| formula | case | method | remark | log10 of the pre-exponential factor for the reaction from the adsorbed state in s⁻¹ at 250 °C | log10[k(250 °C)/s⁻¹] for the adsorbed precursor state reacting |
|---|---|---|---|---|---|
| amorphous SiO$_2$ at a coverage of 4.1 OH/nm² after conversion of one O-H* site to O-Ru(CO)$_3$(tmm·H)* by Ru(tmm)(CO)$_3$ with no gaseous byproduct | reaction Ru(CO)3(tmm·H)* + H2 → RuH(CO)3(tmm·H)* + H* (with that H on an atom that held the fragment), 1.45 nm² slab cell, gas phase at 10 Pa | transition-state theory on r2SCAN+rVV10 | not checked against measurements; one patch of a glass that a learned potential made; the slab has a lower form; with estimated vibrations | 11.3 | -1.4 |
| bare Ru(0001) | reaction SiMe3Cl → SiMe3* + Cl* (SiMe3Cl = chlorotrimethylsilane), 1.01 nm² cell, gas at 10 Pa | transition-state theory on r2SCAN+rVV10 | this method missed its lab check on sticking probabilities; with estimated vibrations | 12.0 | 6.6 |